apatite-type NaSr3Y(PO4)3F in P-3 was studied in r²SCAN, where its magnitude of the Sr quadrupole coupling constant equals 37.2 MHz, its highest ν_NQR(Sr) equals 6.12 MHz, its electric field gradient V_zz at Y equals -3.35 ×10²¹ V/m², its EFG asymmetry parameter η at the Y site equals 0.00, its electric field gradient V_zz at P equals 0.99 ×10²¹ V/m² and its EFG asymmetry parameter η at the P site equals 0.75.
orthorhombic NaTl2CaBr5 in Cmc21 was studied in r2SCAN+rVV10, where its magnitude of the Ca quadrupole coupling constant equals 0.878 MHz and its highest ν_NQR(Ca) equals 0.185 MHz.
tetragonal La3Ni2Ru in P4/mmm was studied in r²SCAN, where its magnitude of the Ru quadrupole coupling constant equals 33.4 MHz and its highest ν_NQR(Ru) equals 10.0 MHz.
orthorhombic LiAmTi2O6 in Pmc21 was studied in r²SCAN, where its magnitude of the Ti quadrupole coupling constant equals 14.8 MHz and its highest ν_NQR(Ti) equals 3.08 MHz.
Within r²SCAN, tetragonal Sr2Pd3AlGe4 in P-4m2 is found to have a magnitude of the Al quadrupole coupling constant of 3.83 MHz and a highest ν_NQR(Al) of 1.15 MHz.
Within r²SCAN, Sr2Cu3Al6 in P-62m is found to have a magnitude of the Cu quadrupole coupling constant of 6.62 MHz and a highest ν_NQR(Cu) of 3.62 MHz.
tetragonal Ti2Pd2InBi in I-42d was studied in r²SCAN, where its magnitude of the In quadrupole coupling constant equals 26.1 MHz, its highest ν_NQR(In) equals 4.35 MHz, its electric field gradient V_zz at Bi equals 4.97 ×10²¹ V/m², its EFG asymmetry parameter η at the Bi site equals 0.00, its magnitude of the Bi quadrupole coupling constant equals 50.7 MHz and its highest ν_NQR(Bi) equals 8.45 MHz.
Within r2SCAN+rVV10, trigonal NaCaAcBr6 in P-31c is found to have a magnitude of the Br quadrupole coupling constant of 65.7 MHz and a highest ν_NQR(Br) of 33.7 MHz.
Within r2SCAN+rVV10, tetragonal Cs2AuICl6 in I4/mmm is found to have a magnitude of the I quadrupole coupling constant of 2523 MHz and a highest ν_NQR(I) of 757 MHz.
ScMg2Ru in Immm was studied in r²SCAN, where its magnitude of the Mg quadrupole coupling constant equals 5.92 MHz, its highest ν_NQR(Mg) equals 1.64 MHz, its electric field gradient V_zz at Ru equals 10.5 ×10²¹ V/m², its EFG asymmetry parameter η at the Ru site equals 0.14, its magnitude of the Ru quadrupole coupling constant equals 117 MHz and its highest ν_NQR(Ru) equals 34.9 MHz.
SrBi2As2 in R-3m was studied in r2SCAN+rVV10, where its magnitude of the Bi quadrupole coupling constant equals 444 MHz, its highest ν_NQR(Bi) equals 73.9 MHz, its electric field gradient V_zz at As equals -16.0 ×10²¹ V/m², its EFG asymmetry parameter η at the As site equals 0.00, its magnitude of the As quadrupole coupling constant equals 121 MHz and its highest ν_NQR(As) equals 60.3 MHz.
Rb2ZnCrS4 in Fddd was studied in r2SCAN+rVV10, where its magnitude of the Zn quadrupole coupling constant equals 7.74 MHz, its highest ν_NQR(Zn) equals 2.28 MHz, its electric field gradient V_zz at Cr equals 0.27 ×10²¹ V/m², its EFG asymmetry parameter η at the Cr site equals 0.51, its magnitude of the Cr quadrupole coupling constant equals 0.965 MHz and its highest ν_NQR(Cr) equals 0.503 MHz.
hexagonal ZrTiB4 in P6/mmm was studied in r²SCAN, where its magnitude of the Ti quadrupole coupling constant equals 9.91 MHz, its highest ν_NQR(Ti) equals 2.12 MHz, its electric field gradient V_zz at B equals 0.21 ×10²¹ V/m², its EFG asymmetry parameter η at the B site equals 0.00, its magnitude of the B quadrupole coupling constant equals 0.201 MHz and its highest ν_NQR(B) equals 0.101 MHz.
monoclinic BiNi2BP2O10 in P21/m was studied in r2SCAN+U, where its magnitude of the Ni quadrupole coupling constant equals 15.5 MHz, its highest ν_NQR(Ni) equals 8.81 MHz, its electric field gradient V_zz at B equals 0.48 ×10²¹ V/m², its EFG asymmetry parameter η at the B site equals 0.82, its magnitude of the B quadrupole coupling constant equals 0.473 MHz and its highest ν_NQR(B) equals 0.262 MHz.
Within r²SCAN, tetragonal Ti5Ta2Co2Zn in P4/mbm is found to have a magnitude of the Co quadrupole coupling constant of 91.8 MHz, a highest ν_NQR(Co) of 19.6 MHz, an electric field gradient V_zz at Zn of -1.42 ×10²¹ V/m², an EFG asymmetry parameter η at the Zn site of 0.00, a magnitude of the Zn quadrupole coupling constant of 4.19 MHz and a highest ν_NQR(Zn) of 1.26 MHz.
orthorhombic Ti2MnRh3 in Cmmm was studied in r²SCAN, where its magnitude of the Mn quadrupole coupling constant equals 6.61 MHz and its highest ν_NQR(Mn) equals 1.98 MHz.
orthorhombic SrScRh6B4 in Pmmm was studied in r²SCAN, where its magnitude of the Sc quadrupole coupling constant equals 6.23 MHz and its highest ν_NQR(Sc) equals 1.19 MHz.
hexagonal Hf2TiAl3 in P63/mmc was studied in r²SCAN, where its magnitude of the Ti quadrupole coupling constant equals 20.8 MHz, its highest ν_NQR(Ti) equals 4.46 MHz, its electric field gradient V_zz at Al equals -2.12 ×10²¹ V/m², its EFG asymmetry parameter η at the Al site equals 0.65, its magnitude of the Al quadrupole coupling constant equals 7.53 MHz and its highest ν_NQR(Al) equals 2.11 MHz.
Within r²SCAN, tetragonal ZrCuSn2 in P4/nmm is found to have a magnitude of the Cu quadrupole coupling constant of 0.993 MHz and a highest ν_NQR(Cu) of 0.497 MHz.
Within r²SCAN, tetragonal Ag2AuSnS4 in I-42m is found to have a magnitude of the S quadrupole coupling constant of 16.8 MHz and a highest ν_NQR(S) of 8.88 MHz.
Within r²SCAN, hexagonal ThZn2 in P6/mmm is found to have a magnitude of the Zn quadrupole coupling constant of 14.5 MHz and a highest ν_NQR(Zn) of 4.35 MHz.
orthorhombic NbVW in Cmme was studied in r²SCAN, where its magnitude of the V quadrupole coupling constant equals 0.514 MHz, its highest ν_NQR(V) equals 0.109 MHz, its electric field gradient V_zz at W equals 10.8 ×10²¹ V/m² and its EFG asymmetry parameter η at the W site equals 0.82.
rhombohedral Cs2CaP2O6 in R-3m was studied in r²SCAN, where its magnitude of the Ca quadrupole coupling constant equals 1.93 MHz, its highest ν_NQR(Ca) equals 0.413 MHz, its electric field gradient V_zz at P equals -0.61 ×10²¹ V/m², its EFG asymmetry parameter η at the P site equals 0.00, its electric field gradient V_zz at O equals 8.15 ×10²¹ V/m² and its EFG asymmetry parameter η at the O site equals 0.26.
Within r2SCAN+rVV10, orthorhombic CsCaInSe3 in Cmcm is found to have a magnitude of the Ca quadrupole coupling constant of 1.49 MHz, a highest ν_NQR(Ca) of 0.318 MHz, an electric field gradient V_zz at In of -13.0 ×10²¹ V/m², an EFG asymmetry parameter η at the In site of 0.27, a magnitude of the In quadrupole coupling constant of 243 MHz and a highest ν_NQR(In) of 40.2 MHz.
Within r²SCAN, monoclinic Pd8Zn2In in C2/m is found to have a magnitude of the In quadrupole coupling constant of 80.4 MHz and a highest ν_NQR(In) of 13.0 MHz.
rhombohedral InAlCr2O6 in R3 was studied in r2SCAN+U, where its magnitude of the Al quadrupole coupling constant equals 2.03 MHz and its highest ν_NQR(Al) equals 0.609 MHz.
triclinic C15H15NO6S in P-1 was studied in r2SCAN+rVV10, where its magnitude of the S quadrupole coupling constant equals 14.9 MHz and its highest ν_NQR(S) equals 7.50 MHz.
Within r²SCAN, monoclinic rubidium dititanate (Rb2Ti2O5) in C2/m is found to have a magnitude of the Ti quadrupole coupling constant of 10.3 MHz and a highest ν_NQR(Ti) of 2.18 MHz.
Within r2SCAN+rVV10, orthorhombic Bi2S2ICl in Pmm2 is found to have a magnitude of the Cl quadrupole coupling constant of 16.6 MHz and a highest ν_NQR(Cl) of 8.50 MHz.
Within r²SCAN, tetragonal Ti2VMn5B2 in P4/mbm is found to have a magnitude of the V quadrupole coupling constant of 2.53 MHz, a highest ν_NQR(V) of 0.542 MHz, an electric field gradient V_zz at B of -0.29 ×10²¹ V/m², an EFG asymmetry parameter η at the B site of 0.33, a magnitude of the B quadrupole coupling constant of 0.289 MHz and a highest ν_NQR(B) of 0.147 MHz.
Within r²SCAN, monoclinic La2HfO5 in C2/c is found to have a magnitude of the Hf quadrupole coupling constant of 2240 MHz and a highest ν_NQR(Hf) of 465 MHz.
TiVMo4 in P4/mmm was studied in r²SCAN, where its magnitude of the V quadrupole coupling constant equals 0.909 MHz and its highest ν_NQR(V) equals 0.195 MHz.